| Compound | Case | Method | Remark | Log10 of the uptake rate on Ru(0001) over that on bare Al2O3 (150 °C) |
|---|---|---|---|---|
| bare Ru(0001) versus bare amorphous Al2O3 | initial uptake of bis(ethylcyclopentadienyl)ruthenium with no inhibitor, precursor partial pressure 10 Pa | transition-state theory on optB88-vdW//r2SCAN+rVV10 (no better than guessing on published processes) | r2SCAN+rVV10 missed its lab check on sticking probabilities; first steps on ideal surfaces, not a film's selectivity; one patch of a glass that a learned potential made; this approach missed its lab check on selectivity; uptake on Ru(0001) may be too high; uptake on bare Al2O3 may be too high | 0.0 |